{"formula": "Pd2InCu3", "sg": "P4/mmm", "xc": "r2SCAN+SOC", "density of states N(E) averaged over approximately EF ± 0.2 eV [states/eV per atom]": 0.298}
{"formula": "Ba2Cu3Ga", "sg": "Pmm2", "xc": "DFT-HSE06", "density of states N(E) averaged over approximately EF ± 0.2 eV [states/eV per atom]": 0.540, "G_Hill [GPa]": 13.76, "modulus of elasticity (Hill average) [GPa]": 36.37, "Hill-averaged Poisson ratio": 0.322, "speed of sound (longitudinal, polycrystalline) [km s⁻¹]": 3.061, "speed of sound (shear waves, polycrystal) [km s⁻¹]": 1.569}
{"formula": "Ta4CN", "sg": "P-3m1, no. 164", "xc": "AM05", "density of states N(E) averaged over approximately EF ± 0.2 eV [states/eV per atom]": 0.350}
{"formula": "HfReS2Te2", "sg": "P3m1, no. 156", "xc": "r2SCAN+rVV10", "density of states N(E) averaged over approximately EF ± 0.2 eV [states/eV per atom]": 0.470, "G_Hill [GPa]": 17.62, "modulus of elasticity (Hill average) [GPa]": 46.45, "C11 [GPa]": 112.6, "C12 [GPa]": 70.94, "C13 [GPa]": 11.47}
{"formula": "CaInAl", "sg": "P-62m, no. 189", "xc": "DFT-HSE06", "remark": "doubtful", "density of states N(E) averaged over approximately EF ± 0.2 eV [states/eV per atom]": 0.312}
{"formula": "face-centered cubic iridium", "case": "under uniaxial strain of +0.8% in the [110] direction", "xc": "DFT-HSE06", "density of states N(E) averaged over approximately EF ± 0.2 eV [states/eV per atom]": 0.725, "mean magnitude of the group velocity on the Fermi surface [10⁵ m/s]": 9.502}
{"formula": "La2ScSnN", "sg": "P4/mmm, no. 123", "xc": "AM05", "remark": "doubtful: the average over energy may be far from the value at the Fermi level itself, and can even change the other way", "density of states N(E) averaged over approximately EF ± 0.2 eV [states/eV per atom]": 0.891}
{"formula": "Ca4CoCuAg2N2", "sg": "I4/mmm, no. 139", "xc": "vdW-DF-cx", "density of states N(E) averaged over approximately EF ± 0.2 eV [states/eV per atom]": 0.504, "spin polarisation of the electronic states near the Fermi level [%]": -21.72, "max. atomic spin moment ms [μB]": 1.107}